Q: What does transition-state theory on rev-vdW-DF2//r²SCAN+rVV10 give for the reaction CH3* + H* → CH4(g) (recombinative desorption) at neighbouring atoms of two dimers in one row (Ge-CH3 and Ge-H) on Si(001)-(2×1) with no spectator adsorbates around the reaction site (2.36 nm² cell) (remark: r2SCAN+rVV10 missed its lab check on barriers; the reference surface relaxed to a lower form)?
A: The log k (base 10, s⁻¹), 400 °C is -0.9, the log k (base 10, s⁻¹), 600 °C is 2.3, the log k (base 10, s⁻¹), 800 °C is 4.3 and the log k (base 10, s⁻¹), 1000 °C is 5.7.

Q: What does transition-state theory on ωB97M-V//r²SCAN+rVV10 give for the reaction Mg-O-H* + Hf(NMe2)4 → Mg-O-Hf(NMe2)3* + HNMe2 (next cycle's ligand exchange; following O-H* + MgCp2 → O-Mg(C5H5)* + CpH and then O-Mg(C5H5)* + H2O → O-Mg(OH)* + CpH; the grafted Mg is bonded to two O and one OH of the surface) on α-cristobalite SiO2(101) with 4.9 single silanols per nm² (1.63 nm² cell) (remark: r2SCAN+rVV10 missed its lab check on barriers; a barrierless path may exist; a lower path may exist; other bonds change too; the products lie above the transition state; the reference surface relaxed to a lower form)?
A: The log10[k(100 °C)/s⁻¹], starting from the adsorbed state is 2.9, the log10[k(200 °C)/s⁻¹], starting from the adsorbed state is 4.9, the log10[k(300 °C)/s⁻¹], starting from the adsorbed state is 6.2 and the log10[k(400 °C)/s⁻¹], starting from the adsorbed state is 7.2.

Task: estimate the transition-state theory on rev-vdW-DF2//r²SCAN+rVV10 result for the etch step (*Si)2(*SiH)Si(OH) + HF(g) + H2O(g) → (*Si)2(*SiH)SiF + H2O(g) + H2O(g) (HF replacing OH, with H2O as the proton's relay) on Si(100)-(2×1), with one OH and one H on each dimer, and every OH on the same side of the row (1.18 nm² cell) (remark: r2SCAN+rVV10 missed its lab check on barriers; a higher saddle may lie on the way; the products lie above the transition state).
Answer: log10 of the kinetic constant in s⁻¹ for the adsorbed molecule passing over the barrier at 25 °C -0.3, log10 of the kinetic constant in s⁻¹ for the adsorbed molecule passing over the barrier at 250 °C 4.7 and log10 of the kinetic constant in s⁻¹ for the adsorbed molecule passing over the barrier at 600 °C 7.3